| Formula | Symmetry | Functional | Remark | Bulk over shear modulus | Longitudinal sound speed [km/s] | Transverse sound speed [km/s] | Mean sound speed [km/s] | Debye temperature [K] | Minimum lattice thermal conductivity [W/(m K)] |
|---|---|---|---|---|---|---|---|---|---|
| Al10Si2O19 | Pm | r2SCAN | - | 1.80 | 8.49 | 4.79 | 5.33 | 710 | 2.0 |
| Bi12GaO20 | I23 | r2SCAN | metallic, and in good metals electrons carry most of the heat | 2.09 | 3.26 | 1.76 | 1.96 | 233 | 0.60 |
| Ti2Rh2BiSb | Pm | r2SCAN | - | 2.72 | 4.92 | 2.44 | 2.74 | 303 | 0.75 |
| YVF7 | P21/c | r²SCAN+U | - | 1.50 | 5.23 | 3.11 | 3.44 | 429 | 1.1 |
| SrCoAgP | P4/nmm | r2SCAN | metallic, and in good metals electrons carry most of the heat | 2.35 | 4.14 | 2.16 | 2.41 | 264 | 0.64 |
| NH4B6PO10(OH)4·H2O | P-1 | r²SCAN+rVV10 | - | 1.62 | 4.97 | 2.90 | 3.21 | 458 | 1.4 |
| CrNbS5 | P21/m | r²SCAN+rVV10 | metallic, and in good metals electrons carry most of the heat | 1.45 | 4.61 | 2.76 | 3.06 | 343 | 0.80 |
| Ba2SrYSe4 | P2/m | r²SCAN+rVV10 | metallic, and in good metals electrons carry most of the heat | 1.68 | 4.24 | 2.44 | 2.71 | 258 | 0.52 |